Calculations on the elementary step SiHF* → SiF* + H* at the Co/Si-terminated (100) surface of CoSi with harmonic transition-state theory on optB88-vdW//rev-vdW-DF2 (remark: the same calculation in rev-vdW-DF2 missed its lab check on barriers) yield a log10 of the forward rate coefficient in s⁻¹ at 200 °C of 11.3, a log10 of the forward rate coefficient in s⁻¹ at 300 °C of 11.7, a log10 of the forward rate coefficient in s⁻¹ at 400 °C of 11.9 and a log10 of the backward rate constant in site⁻¹ s⁻¹ at 300 °C and unit coverages of 12.9.
With BEEF-vdW on rescaled rev-vdW-DF2 geometries, we obtain for substitutional Ti at a top-layer Al site of the Al-terminated RuAl(100) surface (remark: the same calculation in rev-vdW-DF2 missed its lab check on pure metals) a reaction energy ΔE for host + Ti(s) → Ti-substituted host + Al(s) of -0.18 eV and an energy change on moving the impurity to this site from an equivalent site 5.8 Å below the surface of 0.39 eV.
Calculations on a Si atom (bonded to 3 O at 1.64 to 1.65 Å and 1 Si at 2.62 Å; 1.3 Å from the defect's centre; 3.1 Å into the amorphous SiO2 from the interface) at an O vacancy (charge 0; 3.0 Å into the amorphous SiO2 from the interface) in a stack of SiO2 on Si0.75Ge0.25(001) biaxially strained to the Si lattice constant with r²SCAN ΔSCF on HSE06 geometries (remark: atoms' shifts narrowly missed their lab check; one small model of the interface; the alloy is an ordered stand-in; a final state kept from drawing electrons into an empty level; the frozen core made Si's shifts 12% too large in test molecules; includes this model's interface dipole) yield a Si 2p CLS vs. the mean BE in the defect-free Si0.75Ge0.25 interior of 3.72 eV.
Calculations on the reaction Si-CH3 + H2O → Si-OH + CH4 of one molecule with one Si-CH3 bond in organosilicate glass (SiCOH) with two methyl groups to three Si (modelled as Si27C18O45H54) (lowest found in a search over such bonds) with r²SCAN+rVV10 (remark: this method missed its lab check on reaction energies; the glass is a bond-switching model) yield a reaction energy (relative to the gas-phase molecule and pristine glass, by-product in the gas phase, negative if exothermic) of -1.35 eV.
Calculations on the ligand transfer F* + SiCl4 → Cl* + SiFCl3, which hands Cl to a top Hf atom (originally bonded to 5 F and 3 O; already with 2 Cl in place of as many F; already 2.8 Å from its original site) on fluorinated monoclinic HfO2(-111), with 18.3 F per nm² (1.31 nm² cell) with ωB97M-V//r²SCAN+rVV10 (remark: not checked against measurements; the starting surface has a lower form; the surface is metastable, as it has a lower form) yield an adsorption energy before reaction (negative if bound) of -0.71 eV, an energy of the adsorbed product state with respect to the separated reactants of -1.08 eV and a reaction energy from the separated reactants to the separated products, in the surface's lowest form found of -0.36 eV.
With RPA@PBEsol//r²SCAN+rVV10, we obtain for H2S* on bixbyite In2O3(111) fluorinated with 3.4 bridging F per nm² (not dissociated, surface concentration 0.56E14 cm-2) (remark: not checked against measurements; at best metastable, as a reacted form is lower in r2SCAN+rVV10) an adsorption energy, negative when adsorption is favourable of -0.66 eV.
Calculations on the reaction Al(CH3)3* → Al(CH3)2* + CH3* on Al/Ni-terminated NiAl(110) precovered with 1.2 iPr-amd per nm² (1.64 nm² cell, iPr-amd: N,N'-diisopropylacetamidinate) with harmonic transition-state theory on RPBE//rev-vdW-DF2 (remark: the saddle has no imaginary mode on a rigid slab; may be too fast, as any rise to the separated fragments isn't counted) yield a log10 of the reactive sticking probability at 300 °C, assuming no blocking by the layer of -19.7.
Calculations on the elementary step CH3N(CH2)CH2CH2N(CH3)CH3* → CH3N(CH)CH2CH2N(CH3)CH3* + H* at the Al/Co-terminated (110) surface of CoAl with rev-vdW-DF2 (remark: not checked against measurements) yield a ΔrE for separately adsorbed species of -0.47 eV.